Computed values

compound	symmetry	case	functional	remark	result
Cu2InO4Sc	P-3m1, No. 164	-	GGA-PBEsol	doubtful	orientationally averaged effective hole mass (harmonic average) 2.281 mₑ
Hf2SnGeO8	Immm	-2.4% biaxial strain in the (001) plane	GGA-PBE	-	orientationally averaged effective hole mass (harmonic average) 1.741 mₑ; strain energy per atom 26.19 meV atom⁻¹; mean in-plane stress (negative in compression) -15.24 GPa